First-principles data

amorphous InGaZnO4 of low density (4.75 g/cm³), O atom (bonded to 2 In and 1 Ga; 3.16 Å from the defect) at an O vacancy holding two H (charge +2; as one H on metal and a hydroxyl; the missing O was bonded to 1 In, 1 Ga and 1 Zn; nearest metals Ga at 1.8 Å, In at 2.1 Å, Zn at 2.6 Å, Ga at 3.1 Å and Zn at 3.8 Å); DFT-r2SCAN (remark: not checked against measurements; a learned potential made the glass; without the cell's charged background, about 0.2 eV higher per unit of positive charge; with the core hole its sign may differ); O 1s binding energy shift without final-state effects, relative to the O average in the defect-free film -0.09 eV; initial-state oxygen 1s core-electron binding energy minus that of the same atom without the defect 0.03 eV